DFT results

compound & system & method & remark & Bader net atomic charge of the reacting Ru at the saddle point [e] & Bader net atomic charge of the reacting C at the saddle point [e] & Bader net atomic charge of the reacting H at the saddle point [e] \\
\hline
clean (0001) surface of ruthenium & reaction Ru(EtCp)2 → C14H17Ru* + H* (by C-H scission; Ru(EtCp)2 = bis(ethylcyclopentadienyl)ruthenium) at a full inhibitor layer of phenol (bound by phenol → C6H5O* + ½ H2; 2.5 per nm²), less one molecule per cell,, 1.57 nm² supercell & r2SCAN+rVV10 & an unconfirmed saddle & 0.06 & -0.32 & -0.01 \\